DFT results

According to r²SCAN, an O vacancy (charge +1; the missing O was bonded to 1 In, 1 Ga and 2 Zn; nearest metals Ga at 1.6 Å, Zn at 2.1 Å, In at 2.3 Å, Zn at 2.7 Å and Ga at 3.4 Å) in amorphous InGaZnO4 (cooled at 270 K/ps) (remark: not checked against measurements; a learned potential made the glass; the structure isn't a minimum in HSE06; this form is never the stable one in HSE06) has a standard deviation of the whole ESR pattern from In, Ga and H hyperfine splittings of 66.9 mT, a standard deviation of the whole ESR pattern from In, Ga and H hyperfine splittings (without the nucleus that adds most) of 4.3 mT and a participation ratio of the spin (as a share of a cell of about 170 atoms) of 0.043.